Computed values

The reaction O-[C8H11O2Si]* + MoO2Cl2 → O-MoOCl2(O[C8H11O2Si])* at a full inhibitor layer of trimethoxy(phenyl)silane (bound by SiPh(OMe)3 + H* → SiC8H11O2* + CH4O; 2.1 per nm²), less one molecule per cell, on amorphous SiO2 with 4.1 OH per nm² (1.45 nm² cell) was studied in optB88-vdW//r2SCAN+rVV10 (remark: not checked against measurements; one patch of a glass that a learned potential made; the reference layer relaxed to a lower form; the slab has a lower form), where its transition-state energy relative to the separated reactants equals 0.79 eV, its activation barrier from the adsorbed state equals 1.86 eV and its final-state energy with products adsorbed, relative to reactants at infinite separation equals -0.21 eV.